Computed values

- adsorbate-free W(110), surface W atom (bonded to 10 W, and to N of the adsorbate; 0.1 Å above the adsorbate-free surface's top heavy atom; one of 2 alike) beside the adsorbed product of the step NMe2* → MeN=CH2* + H* (earlier: NMe2 is adsorbed alone), at a coverage of 0.88/nm²: r²SCAN+rVV10 (remark: the product may have lower forms) smallest bonded W–W distance 2.71 Å, maximum W–W bond length 3.19 Å, W(surface)-N(adsorbate) bond distance 2.22 Å